| compound | space group | case | method | remark | result |
|---|---|---|---|---|---|
| cassiterite (tin(IV) oxide) | - | +1.6% uniaxial strain along [110] | BEEF-vdW | - | lowest optical phonon at the zone centre (negative if imaginary) 116.5 cm⁻¹ |
| tetragonal TaNi$_6$Al | #123 | - | r2SCAN | - | lowest optical phonon at the zone centre (negative if imaginary) 144.2 cm⁻¹ |
| rhombohedral Na$_4$ZnAs$_2$ | #166 | -1.6% biaxial strain in the (0001) plane | PET-MAD-S 1.6 (machine-learned potential) | - | lowest optical phonon at the zone centre (negative if imaginary) 37.20 cm⁻¹ |
| hexagonal-diamond germanium | - | - | r2SCAN | - | lowest optical phonon at the zone centre (negative if imaginary) 58.52 cm⁻¹ |
| PtPdSe4 | C2/m | -1.5% biaxial strain in the (100) plane | r2SCAN+D3(BJ) | - | lowest optical phonon at the zone centre (negative if imaginary) 89.16 cm⁻¹ |
| L21 TaCo$_2$Al | - | -2.25% uniaxial strain along [110], other dimensions held | EAM (force field) | - | lowest optical phonon at the zone centre (negative if imaginary) 185.3 cm⁻¹ |
| tetragonal RbCaH$_2$F | #123 | +1.6% uniaxial strain along [100], other dimensions held | N12 | - | lowest optical phonon at the zone centre (negative if imaginary) 59.46 cm⁻¹; mean electronic relative permittivity 2.737; long-wavelength refractive index (mean over directions) 1.654 |
| cubic ZrNiCu$_4$ | #216 | - | PET-OMat-S (machine-learned potential) | - | lowest optical phonon at the zone centre (negative if imaginary) 84.13 cm⁻¹ |
| Y3PdAl3Ge2 | P-62m | - | PBEsol | - | lowest optical phonon at the zone centre (negative if imaginary) 105.9 cm⁻¹; resistivity from phonons at 300 K (in the basal plane) 46.22 μΩ cm; resistivity from phonons at 300 K (along c) 64.28 μΩ cm; electron-phonon coupling constant λ 0.427; electrons' mean free path at 300 K 5.645 nm |
| orthorhombic Ga$_3$AlSbAs$_3$ | #38 | - | r2SCAN | - | lowest optical phonon at the zone centre (negative if imaginary) 53.57 cm⁻¹; mean lattice thermal conductivity at 300 K 26.46 W/(m K); mean lattice thermal conductivity at 300 K with a single isotope of each element 26.95 W/(m K) |
| tetragonal Ca$_4$BiTe$_2$Br | #139 | at 2 GPa | HSE06 | - | lowest optical phonon at the zone centre (negative if imaginary) 50.75 cm⁻¹ |
| rhombohedral Ba$_3$Ca$_3$Bi$_2$SbH$_3$ | #155 | at 4 GPa | HSE03 | - | lowest optical phonon at the zone centre (negative if imaginary) 44.67 cm⁻¹ |
| AlNbO4 | P2/c | +2% biaxial strain in the (100) plane, other dimensions held | PBEsol | - | lowest optical phonon at the zone centre (negative if imaginary) 142.6 cm⁻¹; mean electronic relative permittivity 5.062; long-wavelength refractive index (mean over directions) 2.250 |
| half-Heusler TiIrAs | - | at 4 GPa | PBEsol | - | lowest optical phonon at the zone centre (negative if imaginary) 213.8 cm⁻¹ |
| tetragonal CuAlSe$_2$ (copper aluminum selenide) | #84 | +2.25% biaxial strain in the (001) plane, other dimensions held | PBEsol | - | lowest optical phonon at the zone centre (negative if imaginary) 42.04 cm⁻¹ |
| rhombohedral LaPt$_4$Al$_3$ | #166 | +2.25% biaxial strain in the (11-20) plane, other dimensions held | PET-OMat-S (machine-learned potential) | - | lowest optical phonon at the zone centre (negative if imaginary) 55.34 cm⁻¹ |
| orthorhombic ordered AlAs$_{0.75}$Sb$_{0.25}$ | #25 | at 4.5 GPa | PBEsol | - | lowest optical phonon at the zone centre (negative if imaginary) 56.28 cm⁻¹; mean lattice thermal conductivity at 300 K 29.26 W/(m K); mean lattice thermal conductivity at 300 K with a single isotope of each element 29.56 W/(m K) |
| tetragonal W$_2$Al | #139 | on the lattice of V2Al | r2SCAN | - | lowest optical phonon at the zone centre (negative if imaginary) 173.3 cm⁻¹ |
| hexagonal BaCdOSe | #186 | - | PET-OMAD-S+D3(BJ) (machine-learned potential) | - | lowest optical phonon at the zone centre (negative if imaginary) 44.71 cm⁻¹; mean lattice thermal conductivity at 300 K 2.882 W/(m K); lattice thermal conductivity across the c axis at 300 K 3.229 W/(m K); lattice thermal conductivity along the c axis at 300 K 2.188 W/(m K); mean lattice thermal conductivity at 300 K with a single isotope of each element 2.909 W/(m K) |
| hexagonal Sb$_2$Te | - | +3% biaxial strain in the (0001) plane, other dimensions held | r2SCAN+D3(BJ) | - | lowest optical phonon at the zone centre (negative if imaginary) 18.46 cm⁻¹ |
| monoclinic RbNaMgO$_2$ | #15 | +3% biaxial strain in the (001) plane | r2SCAN | - | lowest optical phonon at the zone centre (negative if imaginary) 51.37 cm⁻¹; mean electronic relative permittivity 2.824; long-wavelength refractive index (mean over directions) 1.680 |
| tetragonal MnTiNbAu | #99 | - | PBEsol | - | lowest optical phonon at the zone centre (negative if imaginary) 117.0 cm⁻¹ |
| rhombohedral BaPdZn$_2$ | #166 | - | PET-OMAD-S (machine-learned potential) | - | lowest optical phonon at the zone centre (negative if imaginary) 58.92 cm⁻¹ |
| monoclinic NbMoGe$_4$ | #12 | - | PET-OMat-S (machine-learned potential) | - | lowest optical phonon at the zone centre (negative if imaginary) 131.1 cm⁻¹ |
| HfWSi | Ima2 | - | PET-OMat-S (machine-learned potential) | - | lowest optical phonon at the zone centre (negative if imaginary) 87.17 cm⁻¹ |
| cubic BaSrCrTaO$_6$ | #216 | at 2 GPa | r2SCAN | not the ground state | lowest optical phonon at the zone centre (negative if imaginary) 87.20 cm⁻¹ |
| tetragonal CaGa$_2$Te$_4$ | #111 | - | PBEsol | - | lowest optical phonon at the zone centre (negative if imaginary) 39.48 cm⁻¹ |
| orthorhombic RuPdSi$_2$ | #26 | - | PBEsol | - | lowest optical phonon at the zone centre (negative if imaginary) 110.1 cm⁻¹ |
| GaAl3Sb4 | R3m | - | PBEsol | - | lowest optical phonon at the zone centre (negative if imaginary) 38.01 cm⁻¹; mean lattice thermal conductivity at 300 K 30.80 W/(m K); lattice thermal conductivity across the c axis at 300 K 32.78 W/(m K); mean lattice thermal conductivity at 300 K with a single isotope of each element 31.32 W/(m K) |
| elpasolite Cs$_2$KCuF$_6$ | - | - | LDA | - | lowest optical phonon at the zone centre (negative if imaginary) 76.25 cm⁻¹ |
| rhombohedral ordered AlP$_{0.5}$Sb$_{0.5}$ | #160 | -1.5% biaxial strain in the (10-10) plane | PBEsol | - | lowest optical phonon at the zone centre (negative if imaginary) 62.98 cm⁻¹; mean lattice thermal conductivity at 300 K 28.46 W/(m K); lattice thermal conductivity across the c axis at 300 K 31.08 W/(m K); lattice thermal conductivity along the c axis at 300 K 23.20 W/(m K); mean lattice thermal conductivity at 300 K with a single isotope of each element 28.90 W/(m K) |
| tetragonal CsKRb$_2$Li$_4$Te$_4$ | #107 | - | r2SCAN+D4 | - | lowest optical phonon at the zone centre (negative if imaginary) 53.46 cm⁻¹; mean electronic relative permittivity 4.158; long-wavelength refractive index (mean over directions) 2.039; birefringence (extraordinary less ordinary index) -0.069 |